First-principles data

GeO in Pca21, sheet, 2 layers by rVV10 → me* 0.97 m0
BiCuO2 in C2/m, (010) surface, film thickness 3.6 Å by AM05 → ionisation energy 4.6 eV
okayamalite (Ca2B2SiO7), substitutional Bi on the Ca site (BiCa), 1 of 8 replaced by DFT-HSE06 → cell parameter a 7.114 Å, unit-cell parameter c 4.897 Å, mean distance between the dopant and its 8 nearest neighbours 2.582 Å, relative variation of the volume per atom 2.181 %
MoZr2Hf2C5 in R3m by OFR2 → D(E) averaged from about 0.4 eV below to about 0.4 eV above EF 0.236 states/eV per atom
AlPt3 in P4/mbm by TM → R(589 nm) 59.14 %, index of refraction n for 589 nm light 4.137, absorption index k at 589 nm 3.757, index of refraction n for 193 nm light 1.891, absorption index k at 193 nm 1.683
VMgGe in P4/nmm, (100) surface, film thickness 9.5 Å by AM05 → computed electronic band gap 0.0 eV
Pd2Nb3 in I4/mmm, neutral B interstitial (B(i)), 25-site supercell by DFT-r2SCAN → D(E) averaged from about 0.4 eV below to about 0.4 eV above EF 0.680 states/eV per atom
Al2S2ClBr in Cm, neutral S vacancy (site 2 of 2), 36-atom cell by DSH → computed widest band gap in the vicinity of the Fermi level 4.357 eV, computed gap between the highest occupied and lowest unoccupied levels 4.357 eV
Ti2TaNbC3 in R3m, (11-20) surface, 6.2 Å film by DFT-PBEsol → D(E) averaged from about 0.2 eV below to about 0.2 eV above EF 0.679 states/eV per atom
ZrTiSn in P4/nmm, (001) surface, 7.7 Å film by DFT-PBEsol → D(E) averaged from about 0.2 eV below to about 0.2 eV above EF 0.763 states/eV per atom
PbSe2 in Pnnm, neutral Se vacancy, 24-atom cell by DFT (LDA) → computed widest band gap in the vicinity of the Fermi level 0.355 eV, computed gap between the highest occupied and lowest unoccupied levels 0.355 eV
Cu2Au7 in P-62m, neutral vacancy on the Au sublattice (VAu) (11-fold site), 27-atom supercell, Au-rich conditions by DFT-r2SCAN → defect formation enthalpy ΔHf 0.3 eV
Cu4Sc2YMg in R-3m, neutral B interstitial (B(i)), 32-site supercell by DFT-PBEsol → maximum change in position of a host atom 0.601 Å
In2Ba3P4 in C2/c, substitutional Ga on the In site (GaIn), 1 of 8 replaced by SevenNet-0+D3(BJ) (machine-learned potential) → substitution energy E_sub -0.2 eV
Ba5V5O14 in P-3m1, Zr substituting for V (site 2 of 3), 1 in 5 by DFT-r2SCAN (remark: doubtful) → substitution energy E_sub -1.6 eV
Sn6Nb6Ca in P6/mmm by DFT-PBEsol → D(E) averaged from about 0.4 eV below to about 0.4 eV above EF 0.530 states/eV per atom
Zn4PdPt2 in I4/mmm by DFT-PBEsol → D(E) averaged from about 0.4 eV below to about 0.4 eV above EF 0.282 states/eV per atom
In2Ca2SrAs4 in C2/m by DFT-PBEsol → enthalpy of mixing ΔH_mix from the C2/m end members Sr3In2As4 and Ca3In2As4 5.321 meV/atom
Ca3TaN3 in Cmcm, (001) surface, 5.1 Å film by BLYP → computed smallest valence-to-conduction band gap at the same k-point 1.383 eV
Mn2IrCo2PtAl2 in P-4m2, Ni substituting for Co (site 1 of 2), 1 in 8 by DFT-r2SCAN → D(E) averaged from about 0.4 eV below to about 0.4 eV above EF 0.351 states/eV per atom, spin polarization near EF 41.81 %, total spin magnetic moment of the cell 37.45 μ_B, max. atomic spin moment ms 3.552 μ_B
epsilon-HFeO2, (100) surface, film thickness 8.3 Å by DFT-HSE06 (remark: doubtful: this k-mesh is coarse for a metal) → electron affinity 4.5 eV
RuTl2Cl2Br4 in C2/m by DFT-PBEsol → mean atomic volume 27 Å3/atom
AcFBrI in R3m, nanosheet, number of layers: 3 by r2SCAN+D3(BJ)+SOC (remark: doubtful) → electron affinity 2.8 eV
ordered Hg0.6Zn0.4Te in Imm2, (100) surface, film thickness 6.7 Å by DFT-HSE06 → ionisation energy 5.5 eV
TiBr2I in Ama2 by DFT (LDA) → mean atomic volume 28 Å3/atom
MgZr2Rh in P4mm, neutral Rh vacancy, 32-atom cell, from the pure elements by DFT-PBEsol → defect formation enthalpy ΔHf 2.1 eV
In3Ir in Cmcm, substitutional Hg on the In site (HgIn) (3-fold site), 1 of 18 replaced by MACE-MPA-0 (machine-learned potential) → substitution energy E_sub 0.5 eV
AlMo4Nb5 in P4/mmm, neutral Nb antisite on the Mo site (NbMo) (8-fold site), vs. pure elements, 40 atoms/cell by SevenNet-l3i5 (machine-learned potential) → defect formation enthalpy ΔHf 0.3 eV
NbRuP in Pnma, (001) surface, 7.1 Å film by DFT-HSE06 → computed electronic band gap 0.0 eV
NiSnO3 in R-3, (10-11) surface, 8.6 Å film by DFT-r2SCAN → mean nearest-neighbor separation 1.973 Å, film thickness (nucleus to nucleus) 8.133 Å, minimum atomic pair distance r_min 1.847 Å
Al4Ta2Zr in I4/mmm by r2SCAN+SOC → D(E) averaged from about 0.2 eV below to about 0.2 eV above EF 0.269 states/eV per atom
ordered GaP0.8Sb0.2 in Cm by mBEEF (remark: doubtful: it includes the strain energy of another functional's geometry) → heat of formation -0.4 eV/atom